First-principles data

Crystal, Symmetry, Method, Remark, Result
vanadium platinum oxide (VPtO4), No. 109, MACE-MPA-0 (machine-learned potential), not the ground state, bulk modulus K 219 GPa
tantalum zirconium vanadium nitride (Ta2Zr2VN5), No. 187, TM, -, electronic density of states near the Fermi level (within about 0.2 eV) 0.417 states/eV per atom